DFT results

[LDA] ordered ZnSe0.25S0.5Te0.25 (#82), biaxially strained by +2% in the (100) plane, cell otherwise fixed: calculated bandgap = 1.1 eV
[HSE06] CsAlF4 (#123): mass density = 4.276 g/cm³, mean nearest-neighbour distance = 2.008 Å, length of lattice vector a = 3.728 Å, c-axis length = 6.590 Å, mean distance d_avg of the 8 nearest atoms from the Cs site = 3.053 Å
[optB88-vdW] Hf2RuCu (#225), +0.8% uniaxial strain parallel to [110]: mean density of states in a window of roughly ±0.2 eV centred on EF = 0.760 states/eV per atom, mean carrier speed at the Fermi energy = 3.742 10⁵ m/s
[r2SCAN] Ti2RuSi2 (Immm), +1.6% biaxial strain in the (001) plane: average volume per atom = 15 Å³/atom
[r2SCAN] ScGe2SbS5 (#8) (remark: without LO-TO splitting): highest phonon wavenumber at q = 0 (without LO–TO splitting) = 309 cm⁻¹
[BLYP] CuIn3P2Te2 (#115) (remark: doubtful: it includes the strain energy of another functional's geometry): formation enthalpy = -0.3 eV/atom
[r2SCAN] Ba2ZnF6 (#164): static dielectric constant = 13
[r2SCAN] Ta2Ge (I4/mmm): average volume per atom = 17 Å³/atom
[RPA@r2SCAN] RbBC (P63/mmc): formation enthalpy = 0.3 eV/atom
[MVS] Sn2GePb5 (#6): mean density of states in a window of roughly ±0.2 eV centred on EF = 0.105 states/eV per atom
[r2SCAN+D3(BJ)] BeCd3Te3Se (#160): average volume per atom = 29 Å³/atom
[SOGGA11] HfNbW2C4 (#25): formation enthalpy = -0.6 eV/atom
[HSE06] CsLiGeF6 (#149), biaxially strained by +1.5% in the (0001) plane: average volume per atom = 17 Å³/atom
[HSE06] Cu2ScAlSe4 (#121): calculated bandgap = 2.3 eV
[HSE06] YTiNO2 (I212121): reciprocal of the direction-averaged inverse hole effective mass = 0.850 m0
[vdW-DF-cx] Zr6WPt (#139), -0.8% uniaxial strain parallel to [110]: mean density of states in a window of roughly ±0.2 eV centred on EF = 1.145 states/eV per atom